First-principles data

Task: estimate the r2SCAN ΔSCF result for a Ti atom (bonded to 5 N at 2.02 to 2.22 Å; in the electrode's outer plane) in a stack of amorphous Ta2O5 layer between (001)-oriented TiN electrodes (remark: atoms' shifts narrowly missed their lab check; one small model of the interface).
Answer: binding energy of the titanium 2p3/2 core level from the Fermi energy, calibrated using one experimental line 455.18 eV and Ti 2p chemical shift from the mean binding energy in the electrode interior 0.06 eV

Task: estimate the r²SCAN result for a Ga atom (bonded to 4 O; 3.78 Å from the defect) (the lower in shift of 2 such) at an O vacancy (charge 0; the missing O was bonded to 2 In and 1 Ga; nearest metals Ga at 1.4 Å, In at 1.8 Å, In at 2.3 Å, Zn at 2.7 Å and Zn at 3.4 Å) in a-In–Ga–Zn–O with cation ratio In:Ga:Zn = 4:2:3 (remark: not checked against measurements; a learned potential made the glass; with the core hole its sign may differ).
Answer: Ga 1s binding energy shift in the initial-state approximation, relative to the Ga mean in the pristine film 0.10 eV and initial-state Ga 1s core-level binding energy shift relative to the same atom in the defect-free structure -0.10 eV

Task: estimate the RPBE//rev-vdW-DF2 result for an adlayer of atomic Mo on Mo/N-terminated β-Mo2N(001) (lateral cell area: 1.08 nm²) (remark: not checked against measurements).
Answer: mean formation energy per adsorbate under Mo-rich conditions (μ_Mo of the bulk solid) at 0.9 nm⁻² 2.14 eV

Q: What does HSE06 on r2SCAN+rVV10 geometries give for a free-standing (111) film of 3 cation layers cut from cubic (Fm-3m) ZrO2 (bare, held to its symmetry) (remark: this method missed its lab check; keeps its phase only while its symmetry is held; the k-mesh can miss a band edge)?
A: The ionization energy from the bulk VBM averaged over both surfaces is 7.80 eV.

Task: estimate the transition-state theory on CCSD(T)//PBE0-D3(BJ) result for the gas-phase reaction MoCpMe(CO)3 + H2 → MoHMe(CO)3 + CpH (remark: not checked against measurements; the saddle lies below the separated products; oxidative addition wasn't searched).
Answer: decadic logarithm of the rate per molecule (s⁻¹) at T = 200 °C with 100 Pa of the co-reactant -23.4, decadic logarithm of the rate per molecule (s⁻¹) at T = 300 °C with 100 Pa of the co-reactant -18.5 and decadic logarithm of the rate per molecule (s⁻¹) at T = 400 °C with 100 Pa of the co-reactant -15.1

Task: estimate the optB88-vdW//rev-vdW-DF2 result for CO2_ads on rhodium (211) (remark: the same calculation in rev-vdW-DF2 missed its lab check on binding energies).
Answer: harmonic free energy of adsorption at 10 Pa and 200 °C 0.56 eV, harmonic free energy of adsorption at 10 Pa and 300 °C 0.81 eV and harmonic free energy of adsorption at 10 Pa and 400 °C 1.06 eV

Q: What does transition-state theory on RPBE//r2SCAN+rVV10 give for the reaction SiH4(g) → SiH3* + H* (dissociative adsorption; SiH3 goes to the Ga adatom and H to the N rest atom) at an adatom and the nearest rest atom (bare Ga and bare N) on clean GaN(000-1)-2×2 with Ga adatoms (1.05 nm² cell) (remark: r2SCAN+rVV10 missed its lab check on barriers; a lower path may exist)?
A: The log10 of the gas-surface reaction rate in s⁻¹ per free site at a reactant gas pressure of 1 Torr and 700 °C is 1.7, the log10 of the gas-surface reaction rate in s⁻¹ per free site at a reactant gas pressure of 1 Torr and 900 °C is 2.0 and the log10 of the gas-surface reaction rate in s⁻¹ per free site at a reactant gas pressure of 1 Torr and 1100 °C is 2.3.

Q: What does optB88-vdW//rev-vdW-DF2 give for CH3C* + O* → CH2C* + OH* on Ru(0001) (remark: the same calculation in rev-vdW-DF2 missed its lab check)?
A: The E_TS − E_IS, with the reactants adsorbed separately as the initial state is 1.67 eV.

Q: What does GGA-PBEsol give for interstitial K in bixbyite In2O3 [Ia-3] (in the lowest form on its migration path) (remark: a rival form or path lies close; not checked against measurements)?
A: The lowest eigenvalue of the elastic dipole tensor in charge state +1, with the Fermi level at the VBM (positive for lattice expansion) is 11.6 eV, the intermediate principal value of the elastic dipole tensor (positive = expansive) for charge state +1, Fermi level at the VBM is 23.9 eV and the P_1 in the +1 charge state for E_F = E_v (elastic dipole principal values ordered P_1 ≥ P_2 ≥ P_3, positive for dilatation of the crystal) is 23.9 eV.

Q: What does r²SCAN give for an In atom (bonded to 5 O; to 6 O without the defect; 2.27 Å from the defect) at an O vacancy (charge +2; the missing O was bonded to 3 In; nearest metals In at 2.3 Å, In at 2.6 Å, In at 2.7 Å, Ga at 2.8 Å and Ga at 3.1 Å) in amorphous InGaZnO4 generated with a cooling rate of 3 K/ps (remark: such values missed their lab check, which had only other elements; a learned potential made the glass; the sign means little, as η is near 1)?
A: The nuclear quadrupole interaction constant C_Q(¹¹⁵In) is -230 MHz and the asymmetry parameter of the nuclear quadrupole interaction is 0.90.

Task: estimate the rev-vdW-DF2//r2SCAN+rVV10 result for the reaction O-H* + CoCp2 → O-Co(C5H5)* + CpH (first ligand exchange) on hydroxyl-covered α-Al2O3(0001) surface bearing 15.3 bridging OH groups nm⁻² (lateral cell area of 1.37 nm²) (remark: r2SCAN+rVV10 missed its lab check on barriers; a higher saddle may lie on the way; a lower path may exist; a spin crossing wasn't calculated; its electronic state is in doubt; the path was followed in a higher electronic state).
Answer: E_a (relative to the adsorbed state) 2.67 eV, TS energy vs. separated reactants 2.01 eV and ΔE‡_rev (adsorbed products) 0.60 eV

Task: estimate the B2GP-PLYP-D3(BJ)//ωB97X-D3(BJ) result for gaseous Zr(OiPr)2 (name: diisopropoxozirconium) (remark: a ground state's spin is unsure).
Answer: singlet-to-triplet electronic energy change 0.03 eV

Task: estimate the r2SCAN on PBEsol geometries result for randomly distributed substitutional Al on Ta sites in cubic Ta [Im-3m] (12.0 defects per 100 lattice sites).
Answer: density of states at the Fermi level 0.98 states/(eV atom)

Task: estimate the PBE0-D3(BJ)/SMD//B3LYP-D4 result for OH⁻ attack in aqueous solution that breaks the Si–Si bond of Si(OH)-Si below the dimer of a nine-atom Si(100) cluster passivated with hydrogen (with 3 extra explicit water molecules and 1 M etchant, via an associative route) (remark: this method missed its lab check).
Answer: G(product complex) − G(separated reactants) at 25 °C -78.7 kJ/mol

Task: estimate the transition-state theory on RPBE//r2SCAN+rVV10 result for the reaction PH2* → PH* + H* (decomposition of an adsorbed fragment; the group's H moves to a surface Si atom that is two bonds from its site, and its P atom bonds to a surface Si atom that is two bonds from its site) at the two atoms of one dimer (Si-PH2 and Si-H) on otherwise clean Si(001)-(2×1) surface (lateral cell area of 2.36 nm²) (remark: r2SCAN+rVV10 missed its lab check on barriers; a bare dimer is flat rather than buckled in some state; a spin crossing wasn't calculated).
Answer: log10[k(400 °C)/s⁻¹] 3.9, log10[k(600 °C)/s⁻¹] 6.0, log10[k(800 °C)/s⁻¹] 7.2 and log10[k(1000 °C)/s⁻¹] 8.1

Task: estimate the transition-state theory on rev-vdW-DF2//r2SCAN+rVV10 result for the reaction C6H11O* + H* → C6H12O at a full inhibitor layer of 3-hexyne (bound by hexyne + H* → C6H11*; 2.5 per nm²) on a-HfO2 with an OH site density of 6.7 sites/nm² (slab cell with a surface area of 1.19 nm²) (remark: r2SCAN+rVV10 missed its lab check on layers' densities and losses; one patch of a glass that a learned potential made).
Answer: log10 of the net turnover frequency in s⁻¹ at 150 °C, neglecting competing reactions 2.2, log10 of the net turnover frequency in s⁻¹ at 250 °C, neglecting competing reactions 5.4, log10 of the net turnover frequency in s⁻¹ at 350 °C, neglecting competing reactions 7.6 and log10 of the net turnover frequency in s⁻¹ at 450 °C, neglecting competing reactions 9.0